DFT results

Ti6VSb2 (P-62m); r2SCAN; unit-cell edge length a 7.283 Å; lattice constant c 3.510 Å
Y2Rh3Au (R-3m, #166); r2SCAN; unit-cell edge length a 5.388 Å; lattice constant c 13.07 Å
ordered ZnS0.2Te0.8 (Imm2, #44); HSE06; unit-cell edge length a 4.249 Å; lattice parameter b 21.27 Å; lattice constant c 5.975 Å; ρ_calc 5.346 g/cm³; avg. NN distance r_NN 2.540 Å; min. internuclear distance 2.368 Å
NiAs-type TiSe, Ge on the Ti site, 1 out of 18; r2SCAN; unit-cell edge length a 3.473 Å; lattice constant c 6.731 Å; mean dopant–neighbour distance over the 6 closest atoms 2.700 Å; per-atom volume change ΔV/V_0 2.474 %
NbAu4, thin film exposing the (0001) face, ~12 Å thick ({111} of the parent cubic lattice); PBEsol; unit-cell edge length a 2.887 Å; avg. NN distance r_NN 2.866 Å
Mg4AuCu2Al (C2/m, #12); PBEsol (remark: doubtful: the k-mesh, or the interpolation on it, may be too coarse); unit-cell edge length a 8.012 Å; lattice parameter b 4.456 Å; lattice constant c 8.004 Å
NiAs-type PtSn (P6_3/mmc, #194), Si on the Pt site, 1 out of 16; r2SCAN; unit-cell edge length a 4.156 Å; lattice constant c 5.454 Å; mean dopant–neighbour distance over the 8 closest atoms 2.758 Å; per-atom volume change ΔV/V_0 0.526 %
GdRu4Sn6 (I-42m), Sb substituting for Sn (site 1 of 2), 16.7% Sb; PBEsol; unit-cell edge length a 6.804 Å; lattice constant c 9.813 Å; mean dopant–neighbour distance over the 4 closest atoms 2.603 Å; per-atom volume change ΔV/V_0 -0.280 %